Simulation summary

formula & system & method & remark & highest overall energy barrier for domain-wall motion past the defect in the easier direction [eV] & E_a for domain-wall motion past the defect (overall, hard direction) [eV] \\
\hline
proton bound to O at the head-to-tail 90° domain wall on (011) in polar orthorhombic (Pca21) Hf0.5Zr0.5O2 & a twin that exchanges b and c, by the operation (a,c,b), cations ordered in planes that alternate along a, charge +1, defect at (0.25, 0.75, 0.75) of the non-polar parent's cell, 3-fold O site, one defect per 75 Å² of wall, wall moving with oxygen staying in its cation tetrahedron & PBEsol on r2SCAN+rVV10 geometries & not checked against measurements; the periodic cell distorts the wall's potential step; the wall slides freely from some places; uncorrected for its images' field, which can attract the wall & 0.368 & 0.608 \\